Computed values

r²SCAN+rVV10 run on polar Pca2₁ phase of Hf0.5Zr0.5O2 with 3.12 cat.% Mg and compensating vacancies on 1.56% of O sites, (111) film, -3% biaxial strain, one Zr16Hf15MgO63 SQS finished: effective coordination number of Mg = 5.5, mean bond length of Mg = 2.067 Å, effective coordination number of Hf = 6.7, mean bond length of Hf = 2.106 Å, effective coordination number of Zr = 6.7, mean bond length of Zr = 2.122 Å
r²SCAN+rVV10 run on anatase TiO2 with 1 Mg for Ti and 1 W for Ti in 8 formula units, lowest arrangement found, stress-free, space group P-42m (remark: not checked against measurements) finished: effective coordination number of Mg = 6, largest displacement of Mg from its ideal site = 0.00 Å, mean bond length of W = 1.905 Å, shortest bond of W = 1.875 Å, effective coordination number of W = 5.8, largest displacement of W from its ideal site = 0.00 Å